Relaxed structures from a DFT study of F on C's site at the Si core of the 90° Shockley partial in SiC (F-43m)

They can include metastable forms and reference structures, such as a clean host or a free molecule. Learned potentials proposed many of the starting structures, and made any amorphous part.

The defect in the dipole's cell (C287FSi288, charge -1), relaxed in r2SCAN with forces of up to 0.14 eV/Å left:
576
Lattice="15.0888 -15.1411 0.0158 16.9147 15.1411 -0.0209 0 0 12.3218" pbc="T T T"
C 8.44 -7.885 0.009
C 19.136 -7.873 0.006
Si 15.604 -7.251 0.006
Si 20.905 -7.258 0.006
C 15.64 -5.364 0.008
C 20.925 -5.384 0.011
Si 22.696 -4.788 0.027
Si 12.08 -4.707 0.007
Si 17.427 -4.733 0.007
C 22.751 -2.902 0.028
C 27.843 -2.918 0.006
C 12.175 -2.812 0.019
C 17.535 -2.845 0.006
Si 14.021 -2.198 0.015
C 2.617 -0.311 0.017
C 14.285 -0.311 0.023
Si 16.096 0.327 0.004
C 16.285 2.214 0.006
C 27.268 2.158 0.002
C 11.065 2.322 0.007
Si 18.086 2.843 -0.001
Si 12.824 2.891 0.011
C 18.158 4.735 0.004
C 23.55 4.681 0.026
C 12.867 4.759 0.013
Si 25.351 5.331 -0.001
Si 9.347 5.377 -0.005
Si 14.632 5.374 0.008
Si 19.952 5.353 0.005
C 9.34 7.234 0.003
C 14.635 7.254 0.009
C 19.966 7.252 0
Si 11.104 7.848 0.024
Si 16.4 7.886 0.001
Si 21.755 7.884 0.002
C 16.359 9.774 -0.006
C 21.724 9.785 -0.012
Si 12.825 10.354 0.006
Si 18.122 10.406 -0.013
Si 10.874 0.476 0.144
Si 23.544 2.756 0.064
C 11.079 9.712 0.05
Si 24.52 -2.324 0.172
C 25.057 -0.5 0.605
Si 8.732 0.366 1.079
C 26.591 -0.494 1.314
C 9.372 -2.723 1.443
C 13.053 -12.934 1.541
Si 14.814 -12.293 1.544
C 14.737 -10.405 1.544
C 20.036 -10.379 1.531
Si 11.128 -9.8 1.546
Si 16.505 -9.77 1.544
C 11.126 -7.884 1.542
C 16.489 -7.885 1.545
C 21.777 -7.891 1.541
Si 18.259 -7.25 1.545
Si 7.541 -7.238 1.549
Si 12.924 -7.249 1.547
C 18.289 -5.37 1.547
C 7.537 -5.312 1.537
C 12.96 -5.349 1.548
Si 20.062 -4.753 1.55
Si 9.351 -4.662 1.509
Si 14.766 -4.727 1.547
C 20.148 -2.87 1.544
C 3.802 -2.824 1.537
Si 5.58 -2.173 1.538
Si 16.694 -2.202 1.546
Si 11.3 -2.147 1.547
C 22.174 -0.382 1.492
C 16.948 -0.317 1.53
Si 3.488 0.337 1.548
Si 18.767 0.312 1.501
Si 30.173 0.313 1.505
C 3.267 2.224 1.526
C 8.462 2.249 1.482
C 18.968 2.201 1.532
Si 26.267 2.729 1.549
Si 20.798 2.804 1.535
Si 4.993 2.89 1.51
Si 10.202 2.927 1.531
Si 15.441 2.855 1.547
C 15.502 4.742 1.548
C 20.849 4.708 1.542
C 26.243 4.667 1.535
C 10.221 4.78 1.548
Si 6.702 5.392 1.51
Si 17.281 5.369 1.544
C 22.663 7.245 1.545
C 17.29 7.26 1.541
Si 13.749 7.873 1.55
Si 19.069 7.886 1.538
C 13.711 9.75 1.549
C 19.032 9.783 1.53
Si 15.46 10.395 1.534
Si 20.81 10.418 1.526
C 15.367 12.281 1.52
Si 17.105 12.93 1.516
C 16.888 14.821 1.51
Si 23.546 -7.297 1.555
C 23.54 -5.449 1.563
Si 25.289 -4.839 1.628
C 14.877 -2.836 1.553
Si 21.921 -2.272 1.557
Si 26.963 -2.33 1.554
C 5.354 -0.279 1.581
C 11.716 -0.273 1.638
Si 13.517 0.343 1.581
C 13.659 2.232 1.556
Si 22.654 5.325 1.565
Si 11.993 5.378 1.551
C 11.988 7.241 1.561
C 25.261 -2.996 1.716
C 24.385 2.107 1.655
Si 23.92 0.233 1.869
Si 8.384 -2.162 2.951
C 29.278 -0.336 3.005
Si 21.342 0.27 3.022
Si 27.4 0.266 2.96
Si 7.593 2.931 3.015
C 7.587 4.788 3.045
C 15.718 -12.926 3.081
Si 17.468 -12.288 3.084
C 12.049 -10.42 3.084
C 17.397 -10.404 3.082
Si 13.832 -9.778 3.083
Si 19.151 -9.764 3.078
C 8.439 -7.884 3.09
C 13.82 -7.885 3.083
C 19.131 -7.892 3.083
Si 15.603 -7.253 3.084
Si 20.894 -7.276 3.082
Si 10.233 -7.224 3.078
C 15.641 -5.364 3.086
C 20.901 -5.419 3.088
C 10.252 -5.297 3.063
Si 22.666 -4.846 3.096
Si 6.616 -4.685 3.079
Si 12.074 -4.702 3.086
Si 17.427 -4.732 3.086
C 22.674 -3.021 3.093
C 27.846 -2.903 3.101
C 6.541 -2.767 3.066
C 12.161 -2.801 3.096
C 17.533 -2.847 3.085
Si 2.861 -2.203 3.076
Si 14.03 -2.188 3.095
Si 19.322 -2.222 3.081
C 2.63 -0.311 3.071
C 14.328 -0.308 3.118
C 19.551 -0.334 3.06
Si 0.825 0.323 3.06
Si 16.127 0.324 3.089
C 16.3 2.215 3.085
C 21.663 2.157 3.098
C 27.243 2.164 3.061
C 5.844 2.319 3.06
C 11.066 2.319 3.093
Si 18.097 2.842 3.078
Si 29.031 2.822 3.055
Si 12.846 2.904 3.095
C 18.164 4.735 3.081
C 23.548 4.681 3.126
C 12.868 4.765 3.095
Si 25.351 5.329 3.083
Si 9.347 5.396 3.08
Si 14.638 5.379 3.089
Si 19.958 5.353 3.082
C 9.339 7.249 3.087
C 14.635 7.255 3.089
C 19.97 7.254 3.078
Si 11.108 7.847 3.107
Si 16.401 7.887 3.081
Si 21.759 7.886 3.081
C 11.089 9.7 3.132
C 16.358 9.774 3.075
C 21.735 9.797 3.068
Si 12.825 10.359 3.095
Si 18.121 10.405 3.069
C 18.02 12.296 3.057
Si 14.462 12.917 3.052
Si 6.076 0.464 3.163
Si 11.175 0.517 3.185
Si 23.533 2.759 3.184
Si 24.354 -2.348 3.269
F 9.527 0.091 3.639
C 23.847 -0.515 3.732
C 22.308 -0.502 4.407
Si 8.055 0.55 4.388
C 26.733 -0.38 4.545
C 13.038 -12.937 4.616
Si 14.808 -12.298 4.62
C 14.734 -10.409 4.623
C 20.035 -10.373 4.624
Si 11.146 -9.776 4.625
Si 16.503 -9.772 4.622
C 11.135 -7.869 4.617
C 16.486 -7.887 4.624
C 21.779 -7.884 4.623
Si 18.256 -7.253 4.623
Si 23.547 -7.283 4.642
Si 7.542 -7.233 4.632
Si 12.93 -7.243 4.62
C 18.284 -5.376 4.626
C 23.542 -5.429 4.649
C 7.541 -5.302 4.62
C 12.966 -5.348 4.62
Si 20.056 -4.765 4.626
Si 14.77 -4.726 4.627
Si 9.351 -4.632 4.593
C 20.133 -2.892 4.625
C 3.793 -2.838 4.616
C 14.884 -2.838 4.63
C 9.366 -2.671 4.567
Si 21.903 -2.328 4.615
Si 26.957 -2.271 4.631
Si 5.557 -2.17 4.612
Si 16.698 -2.2 4.625
Si 11.304 -2.138 4.643
C 5.203 -0.29 4.642
C 16.953 -0.315 4.63
Si 3.438 0.332 4.621
Si 18.751 0.317 4.609
Si 30.152 0.311 4.563
C 3.262 2.225 4.611
C 13.672 2.237 4.637
C 18.959 2.207 4.622
C 8.447 2.342 4.574
Si 20.78 2.82 4.623
Si 26.338 2.809 4.634
Si 4.988 2.898 4.609
Si 10.21 2.932 4.637
Si 15.453 2.857 4.63
C 15.507 4.744 4.628
C 20.844 4.72 4.628
C 26.279 4.712 4.617
C 10.223 4.785 4.624
Si 22.649 5.34 4.646
Si 6.702 5.397 4.595
Si 11.996 5.384 4.639
Si 17.285 5.368 4.623
C 11.99 7.245 4.645
C 17.292 7.259 4.621
C 22.663 7.256 4.626
Si 13.752 7.872 4.631
Si 19.07 7.884 4.618
C 13.716 9.746 4.629
C 19.03 9.778 4.61
Si 15.462 10.398 4.614
Si 20.807 10.41 4.607
C 15.367 12.288 4.598
Si 17.107 12.932 4.595
C 16.889 14.825 4.572
Si 25.299 -4.826 4.687
C 25.276 -2.975 4.741
C 11.715 -0.254 4.734
Si 13.533 0.347 4.68
C 24.558 2.142 4.74
Si 24.987 0.26 4.953
C 7.814 -0.274 6.022
C 10.259 -5.312 6.133
C 6.522 -2.801 6.148
Si 8.321 -2.131 6.085
C 19.641 -0.338 6.109
C 29.36 -0.338 6.119
Si 0.813 0.322 6.149
Si 21.515 0.26 6.052
Si 27.566 0.265 6.078
C 21.695 2.158 6.14
C 5.875 2.259 6.144
Si 29.043 2.833 6.148
Si 7.589 2.951 6.121
C 7.58 4.8 6.137
Si 18.125 10.409 6.15
C 18.025 12.299 6.14
Si 14.468 12.909 6.139
C 15.71 -12.926 6.161
Si 17.459 -12.285 6.161
C 12.054 -10.413 6.165
C 17.395 -10.398 6.162
Si 13.834 -9.774 6.165
Si 19.148 -9.744 6.157
C 8.44 -7.881 6.171
C 13.82 -7.88 6.164
C 19.136 -7.871 6.162
Si 15.605 -7.25 6.165
Si 20.904 -7.254 6.164
Si 10.234 -7.232 6.155
C 15.641 -5.362 6.168
C 20.925 -5.381 6.17
Si 22.697 -4.786 6.187
Si 6.598 -4.697 6.161
Si 12.083 -4.706 6.157
Si 17.427 -4.732 6.167
C 22.751 -2.901 6.188
C 27.843 -2.915 6.167
C 12.187 -2.814 6.159
C 17.536 -2.844 6.167
Si 2.868 -2.2 6.162
Si 14.037 -2.193 6.171
Si 19.334 -2.219 6.158
C 2.622 -0.309 6.167
C 14.343 -0.311 6.196
Si 16.127 0.328 6.171
Si 6.031 0.364 6.178
C 16.299 2.217 6.171
C 27.268 2.159 6.162
C 11.094 2.353 6.171
Si 18.094 2.846 6.162
Si 23.544 2.757 6.226
Si 12.849 2.907 6.175
C 18.163 4.738 6.166
C 23.551 4.683 6.188
C 12.877 4.772 6.175
Si 25.352 5.334 6.161
Si 9.347 5.397 6.162
Si 14.641 5.382 6.17
Si 19.956 5.356 6.167
C 9.34 7.248 6.166
C 14.639 7.26 6.17
C 19.969 7.255 6.161
Si 11.106 7.856 6.187
Si 16.404 7.889 6.162
Si 21.758 7.888 6.163
C 11.08 9.718 6.212
C 16.361 9.777 6.156
C 21.728 9.791 6.15
Si 12.826 10.357 6.168
Si 24.52 -2.323 6.333
Si 10.961 0.503 6.313
C 25.057 -0.499 6.766
Si 8.841 0.511 7.335
C 26.591 -0.493 7.475
C 9.405 -2.736 7.596
C 8.461 2.323 7.632
C 13.052 -12.934 7.701
Si 14.813 -12.293 7.703
C 14.738 -10.404 7.704
C 20.029 -10.362 7.689
Si 11.129 -9.798 7.705
Si 16.505 -9.769 7.704
C 11.127 -7.882 7.699
C 16.489 -7.884 7.705
C 21.774 -7.878 7.704
Si 23.545 -7.29 7.719
Si 7.543 -7.229 7.712
Si 12.925 -7.248 7.705
Si 18.259 -7.249 7.705
C 18.289 -5.369 7.708
C 23.54 -5.444 7.725
C 7.546 -5.297 7.698
C 12.959 -5.348 7.704
Si 20.063 -4.753 7.711
Si 9.362 -4.662 7.661
Si 14.766 -4.726 7.708
C 20.147 -2.87 7.706
C 3.819 -2.815 7.705
C 14.877 -2.836 7.716
Si 21.921 -2.271 7.719
Si 26.963 -2.328 7.715
Si 16.696 -2.202 7.709
Si 5.602 -2.147 7.713
Si 11.337 -2.146 7.686
C 22.173 -0.382 7.655
C 16.956 -0.317 7.704
Si 3.466 0.342 7.708
Si 13.527 0.333 7.738
Si 18.771 0.312 7.669
Si 30.173 0.314 7.664
C 3.256 2.229 7.684
C 13.663 2.225 7.715
C 18.971 2.201 7.697
Si 26.268 2.73 7.71
Si 20.8 2.806 7.698
Si 4.975 2.911 7.672
Si 15.44 2.853 7.711
Si 10.214 2.952 7.701
C 15.504 4.741 7.71
C 20.851 4.711 7.705
C 26.244 4.668 7.695
C 10.226 4.799 7.708
Si 22.656 5.33 7.727
Si 6.695 5.41 7.675
Si 11.997 5.384 7.714
Si 17.283 5.37 7.705
C 11.991 7.246 7.723
C 17.293 7.262 7.703
C 22.667 7.253 7.706
Si 13.75 7.875 7.712
Si 19.073 7.89 7.7
C 13.712 9.751 7.711
C 19.038 9.787 7.692
Si 15.461 10.396 7.696
Si 20.818 10.429 7.689
C 15.367 12.282 7.681
Si 17.105 12.931 7.677
C 16.887 14.823 7.665
Si 25.289 -4.836 7.79
C 5.305 -0.261 7.75
C 11.78 -0.294 7.767
C 24.386 2.108 7.817
C 25.261 -2.993 7.878
Si 23.92 0.233 8.031
C 9.12 -0.281 9.036
Si 27.401 0.266 9.121
C 15.712 -12.925 9.242
Si 17.462 -12.284 9.246
C 12.049 -10.419 9.244
C 17.394 -10.401 9.244
Si 13.832 -9.777 9.244
Si 19.148 -9.758 9.242
C 13.819 -7.883 9.244
C 19.13 -7.888 9.246
Si 15.603 -7.253 9.246
Si 20.893 -7.274 9.247
Si 10.235 -7.228 9.237
C 15.639 -5.364 9.248
C 10.254 -5.305 9.223
Si 12.075 -4.703 9.246
Si 17.426 -4.733 9.249
Si 6.651 -4.638 9.243
C 17.532 -2.848 9.249
C 6.641 -2.667 9.235
Si 2.861 -2.2 9.238
Si 19.322 -2.223 9.245
Si 8.602 -2.109 9.168
C 2.61 -0.308 9.231
C 19.552 -0.335 9.227
C 29.279 -0.335 9.165
Si 0.815 0.324 9.22
Si 21.343 0.27 9.186
C 11.025 2.239 9.233
C 16.294 2.214 9.249
C 27.244 2.164 9.222
C 5.817 2.36 9.217
Si 18.094 2.842 9.241
Si 29.031 2.823 9.216
Si 12.801 2.855 9.249
Si 7.577 2.953 9.175
C 18.164 4.737 9.243
C 7.58 4.805 9.206
Si 25.352 5.329 9.243
Si 9.345 5.399 9.244
Si 14.625 5.363 9.249
Si 19.96 5.358 9.244
C 14.63 7.246 9.249
C 9.339 7.252 9.25
C 19.977 7.265 9.239
Si 16.398 7.882 9.242
Si 21.771 7.903 9.242
C 16.357 9.771 9.236
C 21.76 9.829 9.229
Si 18.121 10.405 9.23
C 18.02 12.295 9.217
Si 14.462 12.917 9.213
C 8.441 -7.884 9.25
C 20.901 -5.417 9.252
Si 22.666 -4.845 9.258
C 22.674 -3.02 9.255
C 27.846 -2.903 9.262
C 12.16 -2.804 9.259
Si 14.022 -2.188 9.259
C 14.308 -0.307 9.29
Si 10.886 0.348 9.268
Si 16.114 0.324 9.258
Si 6.002 0.505 9.333
C 21.664 2.158 9.26
Si 23.534 2.759 9.346
C 12.852 4.737 9.252
C 23.548 4.682 9.287
Si 11.108 7.847 9.269
C 11.089 9.7 9.293
Si 12.825 10.358 9.256
Si 24.354 -2.348 9.431
C 23.847 -0.515 9.894
Si 8.098 0.515 10.338
C 22.309 -0.503 10.569
C 26.734 -0.38 10.706
Si 30.151 0.311 10.726
C 8.436 2.315 10.699
C 16.886 14.824 10.736
C 13.037 -12.937 10.778
Si 14.807 -12.298 10.783
C 14.733 -10.408 10.785
C 20.03 -10.366 10.791
Si 11.147 -9.778 10.786
Si 16.502 -9.772 10.785
C 11.136 -7.872 10.779
C 16.486 -7.887 10.787
C 21.778 -7.886 10.789
Si 18.255 -7.254 10.787
Si 23.546 -7.287 10.805
Si 7.542 -7.234 10.791
Si 12.929 -7.243 10.784
C 18.284 -5.377 10.789
C 23.542 -5.432 10.811
C 7.545 -5.304 10.783
C 12.963 -5.346 10.786
Si 20.056 -4.766 10.789
Si 25.298 -4.828 10.848
Si 9.361 -4.667 10.773
Si 14.767 -4.726 10.791
C 20.134 -2.894 10.787
C 3.801 -2.833 10.771
C 14.876 -2.839 10.796
C 9.4 -2.743 10.762
Si 21.903 -2.328 10.777
Si 26.957 -2.272 10.792
Si 11.291 -2.156 10.816
Si 16.692 -2.203 10.79
Si 5.57 -2.145 10.768
C 5.148 -0.281 10.799
C 16.94 -0.318 10.795
Si 3.41 0.335 10.785
Si 13.439 0.337 10.821
Si 18.744 0.316 10.773
C 3.252 2.229 10.773
C 13.641 2.22 10.795
C 18.955 2.206 10.784
Si 15.429 2.847 10.788
Si 20.778 2.819 10.785
Si 26.338 2.808 10.795
Si 4.978 2.908 10.773
Si 10.194 2.893 10.767
C 15.497 4.736 10.788
C 20.843 4.72 10.788
C 26.279 4.711 10.778
C 10.218 4.761 10.778
Si 22.648 5.34 10.807
Si 6.701 5.392 10.762
Si 11.987 5.367 10.794
Si 17.278 5.364 10.784
C 11.987 7.234 10.804
C 17.289 7.256 10.782
C 22.664 7.257 10.786
Si 13.748 7.865 10.791
Si 19.07 7.885 10.779
C 13.714 9.741 10.789
C 19.033 9.78 10.77
Si 15.459 10.395 10.775
Si 20.811 10.419 10.767
C 15.365 12.286 10.758
Si 17.104 12.931 10.754
C 25.276 -2.976 10.903
C 11.585 -0.276 10.873
C 24.559 2.141 10.901
Si 24.988 0.26 11.114
C 7.78 -0.301 11.976
Si 8.308 -2.138 12.215
Si 21.514 0.259 12.213
Si 27.566 0.265 12.24
C 15.71 -12.927 12.325
Si 17.46 -12.286 12.326
C 12.053 -10.413 12.327
C 17.395 -10.399 12.327
Si 13.834 -9.774 12.327
Si 19.149 -9.747 12.325
C 13.819 -7.881 12.326
Si 10.235 -7.239 12.321
C 10.261 -5.326 12.308
Si 6.594 -4.705 12.322
C 6.514 -2.813 12.309
Si 2.864 -2.201 12.317
Si 19.333 -2.22 12.319
C 19.64 -0.339 12.268
C 29.36 -0.339 12.282
Si 0.81 0.322 12.316
Si 6.042 0.349 12.288
C 5.875 2.245 12.294
C 21.694 2.157 12.3
Si 29.042 2.832 12.311
Si 7.599 2.901 12.269
C 7.584 4.767 12.297
C 18.021 12.297 12.297
Si 14.467 12.908 12.3
